Calculated properties

hydroxylated wurtzite ZnO(0001), with 5.6 bridging OH per nm², surface Zn atom (bonded to 3 O, and to Cl of the adsorbate; 1.3 Å below the adsorbate-free surface's top heavy atom) beside reacted AlMe2Cl (split into C2H6Al (on O) and Cl (on Zn)), coverage 0.92 per nm² by r2SCAN+rVV10 (remark: the slab has an unscreened polarization field; other products may be lower) -> smallest bonded Zn–O distance 1.94 angstrom, longest Zn-O bond distance 1.98 angstrom, distance from surface Zn to the bonded Cl atom of the adsorbate 2.37 angstrom
Al(acac)Cl₂(ads) on Al₃Sc(111) terminated by a mixed Al/Sc layer, acac: acetylacetonate by r2SCAN+rVV10//rev-vdW-DF2 (remark: the same calculation in rev-vdW-DF2 missed its lab check) -> energy of adsorption (negative = exothermic) -1.92 eV, ΔE_form, energy zero set by solid Al and CH₄, H₂O, HCl and H₂ gases -0.35 eV
gaseous SiBr(NMe2)3, name: bromotris(dimethylamino)silane by binary-encounter-Bethe (BEB) theory on Hartree-Fock orbitals with an ωB97M-V threshold (remark: not checked against measurements) -> σ_ion (total, electron impact, 70 eV) 29.8 Å², σ_ion (total, electron impact, 100 eV) 28.9 Å², σ_ion (total, electron impact, 200 eV) 22.8 Å², σ_ion (total, electron impact, 500 eV) 13.3 Å², σ_ion (total, electron impact, 1000 eV) 8.03 Å²
ScRu₃C in Pm3̄m, averaged over orientations, single crystal with fully diffuse surfaces by r2SCAN with spin–orbit coupling + a Boltzmann size-effect model (remark: not checked against measurements; its bulk resistivity comes from a calculation that missed its lab check) -> ρ_film (5 nm, 295 K) 26.6 μΩ cm, ρ_film (10 nm, 295 K) 20.3 μΩ cm, ρ_film (20 nm, 295 K) 16.9 μΩ cm, ρ_film (50 nm, 295 K) 14.8 μΩ cm
α-In2Se3-type monolayer of In2S3 in its polar form, the polar form is taken with its fourfold metal below and sixfold above, doped by two symmetric gates, carriers at 300 K, atoms held fixed, steps are vacuum above minus below, each extrapolated to the plane midway between the outermost atoms by r2SCAN+rVV10 (remark: not checked against measurements) -> potential step at a hole density of 10×10¹³ cm⁻² -1230.7 mV, potential step at a hole density of 3×10¹³ cm⁻² -1513.6 mV, potential step at a hole density of 1×10¹³ cm⁻² -1596.9 mV, potential jump at n = p = 0 -1639.4 mV, potential step at an n-type carrier density of 1×10¹³ cm⁻² -1597.6 mV, potential step at an n-type carrier density of 3×10¹³ cm⁻² -1512.6 mV
Ge dangling bond (backed by two Si and one Ge) with added H near the interface of SiO2 on relaxed Si0.75Ge0.25(001), 1.4 Å into the Si0.75Ge0.25 from interface 1 by hybrid DFT (HSE06) (remark: one site in one model) -> net spin polarization N↑ − N↓ in charge state 0 0.00 Bohr magnetons
silicon-doped Hf₀.₅Zr₀.₅O₂ in the polar Pca2_1 phase, Si on 6.25% of cation sites, (111) film at 0% biaxial strain, one quasi-random Hf15Zr15Si2O64 cell, uniform polarization reversal with the polar and spacer layers swapping roles by r2SCAN+rVV10 -> mean anion travel with respect to the cation sublattice 0.443 angstrom, effective charge of an anion over its travel -1.95 e
S at the Σ13 (431)[1̄11] symmetric tilt grain boundary in fcc Cu, one solute atom per 0.98 nm² by RPBE (remark: only its sign in r2SCAN was checked against measurements) -> Rice-Wang embrittlement energy per solute atom, signed negative for embrittlers and positive for cohesion enhancers, solute at its lowest-energy site on either fracture surface -1.36 eV
tetragonal zirconia, Cᵢ defect by DD-RSH-CAM (remark: a lower state may be missing; this method missed its lab check) -> (4+/2+) thermodynamic transition level above the valence band edge 4.38 eV, (4+/2+) thermodynamic transition level below the conduction band edge 2.29 eV, (2+/0) thermodynamic transition level above the valence band edge 4.75 eV, (2+/0) thermodynamic transition level below the conduction band edge 1.91 eV
indium-doped wurtzite Zn₀.₆₇Mg₀.₃₃O (8.33% of the cation sites) with 4.17% compensating cation vacancies, stress-free, one quasi-random Zn26Mg16In4O48 cell by DFT-LDA (remark: not checked against measurements) -> κ⊥ (static, perpendicular to c, fixed strain) 7.75, static dielectric tensor component ε33 at fixed strain 11.67
dehydrated amorphous SiO₂ with 1.4 free OH groups per nm² and strained, exposed Si atoms, reaction Ru(tmm)(CO)3 → Ru(tmm)(CO)2* + CO (Ru(tmm)(CO)3 = tricarbonyl(trimethylenemethane)ruthenium) at a full inhibitor layer of aniline (bound by aniline → C6H6N* + H*; 1.4 per nm²), 1.45 nm² cell by r2SCAN+rVV10 (remark: an unconfirmed saddle; one patch of a glass that a learned potential made; the slab has a lower form) -> Bader charge of the reacting O atom at the transition state -1.50 e, Bader charge of the reacting Ru atom at the transition state 0.89 e, Bader charge of the reacting C atom at the transition state 1.10 e
the fourth transition state in the aqueous cleavage of the Si-N bond of Si(NH2)3-NHSiH3 (a cluster model of silicon nitride) by HF, 3 further explicit waters, etchant at 1 mol/L, associative path; at this point: Si-N breaks by B3LYP-D4/C-PCM -> r(Si–N_leaving) 2.562 angstrom, imaginary frequency (absolute value) 88 cm⁻¹
reduced-density amorphous InGaZnO₄ (ρ = 5.24 g cm⁻³), O atom (bonded to 1 In and 2 Ga at 1.86 to 2.25 Å), defect-free, quenched sample 6 by LAK on r2SCAN geometries (remark: such values missed their lab check; a learned potential made the glass) -> ¹⁷O quadrupole coupling C_Q (eQV_zz/h) 5.35 MHz
SiMe2(NMe2)2 adsorbed on bare Si0.5Ge0.5(100), with buckled dimers (p(2×2)), coverage 0.82 per nm², reacted: split into SiC4H12N (on Ge and Si) and C2H6N (on Si), 1 Si-N bond opened by rev-vdW-DF2//r2SCAN+rVV10 (remark: the same calculation in r2SCAN+rVV10 missed its lab check; one random arrangement of the alloy; other products may be lower) -> E_ads for reactive adsorption from the gas phase (negative if exothermic) -2.25 eV
cleavage of hydrogen from surface-bound MoH₂, with MoH and H both staying adsorbed, on Mo₃Si(110) terminated by silicon by rev-vdW-DF2 -> TS Mo···H distance (bond cleavage) 2.58 angstrom, absolute value of the transition-state imaginary frequency, frozen slab 333 cm⁻¹, q_ads(TS), net Bader charge -0.37 e, zero-point energy correction to the forward activation energy -0.04 eV
an isolated pair of neutral Zn and Pb atoms, lowest electronic state found, classical scattering by the repulsive part of the potential, by centre-of-mass energy by scalar-relativistic CCSD(T) (remark: not checked against measurements) -> momentum-transfer cross section at 100 eV 4.81 Å², momentum-transfer cross section at 300 eV 3.14 Å²
polar orthorhombic (Pca21) HfO2, (011) film at +3% biaxial strain, uniform polarization reversal through the tetragonal structure by r2SCAN+rVV10 (remark: not checked against measurements; the tetragonal structure is distorted) -> ferroelectric switching barrier 61.4 meV per formula unit, spontaneous polarization Ps (half the switched charge along c) 43.8 μC/cm², out-of-plane spontaneous polarisation 30.0 μC/cm²
isolated Ti atom on defective free-standing ML GaS (one V_S, upper face) by rev-vdW-DF2 on r2SCAN+rVV10 geometries (remark: the same calculation in r2SCAN+rVV10 missed its lab check; a lower state that displaces an atom of the sheet isn't counted) -> Eb at the lowest-energy site, relative to the free atom (positive = bound) 4.64 eV, ΔE_min (ref. adatom on pristine sheet) -3.22 eV
[Ba(C₆H₄O₂)(H₂O)₈] in water, distorted bicapped square antiprismatic, singlet, ligand bound by 2 phenolic O; ligand, in any protonation state: catecholate by B3LYP-D4/C-PCM with no outer waters -> O–H bond length for the most positively charged H 0.970 angstrom, zero point energy EZP 720.5 kJ/mol, coordination number of Ba 10.0
Hf3P2 in Pnma by optB88-vdW//rev-vdW-DF2 (remark: not checked against measurements) -> ΔHf(298 K) from Hf(s) and P(s, black), harmonic approximation -1.149 eV per atom
the gas-phase reaction CH2CHCHCH2 → CH2CHCHCH + H by ωB97M-V//PBE0-D3(BJ) (remark: not checked against measurements) -> reaction enthalpy ΔrH at T = 298 K 468.3 kJ/mol
pseudomorphic Au film on the bare ZrN(100) surface by RPBE (remark: the same calculation in r2SCAN+rVV10 missed its lab check on wetting) -> incremental formation energy per atom of layer 1 vs. unstrained bulk metal (negative values indicate wetting) 0.14 eV, ΔEf (ML 2) per atom vs. unstrained bulk metal 0.35 eV, ΔEf (ML 3) per atom vs. unstrained bulk metal -0.04 eV, surface energy change Δγ at 1 ML, with the film metal referenced to its bulk 0.21 J m-2, Eb(1 ML) = (E_slab + N E_atom − EML/slab)/N 2.32 eV
pyrrole adsorbed on bare NiAl(110), coverage 1.08 per nm², intact by r2SCAN+rVV10 -> substrate deformation energy E_def,sub 0.01 eV, molecular deformation energy on adsorption 0.01 eV, E_int between the deformed adsorbate and surface -0.68 eV, adsorption energy contribution from nonlocal vdW correlation -0.33 eV
the gas-phase reaction GeF4(OH2) → GeF4 + H2O by CCSD(T)//PBE0-D3(BJ) (remark: not checked against measurements) -> bond dissociation enthalpy, ΔH_298 24.4 kJ/mol